Simulation summary

Si6Sn2CGe3 in Fmm2 by r²SCAN => E_form 0.3 eV per atom
Zn3CdMgO5 in R3m by MACE-MPA-0+D3(BJ) (machine-learned potential) => E_form -1.7 eV per atom
Nb2BaO6 in Pbam by LAK (remark: doubtful: it includes the strain energy of another functional's geometry) => E_form -3.1 eV per atom
AuRbS in P-6m2 by MS2 => E_form -0.6 eV per atom